| compound | system | method | remark | Fermi contact hyperfine parameter a of ¹¹⁵In [MHz] | axial component of the ¹¹⁵In hyperfine tensor, (A∥ − a_iso)/2 [MHz] |
|---|---|---|---|---|---|
| bixbyite In2O3 | point defect Ru_In, charge +1, spin 1, on the In site with 6 O at a mean 2.18 Å, about Ci symmetry, nucleus: In with 6 O at 2.11 to 2.22 Å, 3.83 Å from the atom with the most spin, mean of 2 alike | PBEsol on HSE06 geometries | the isotropic part lacks core polarization | 25.1 | 1.51 |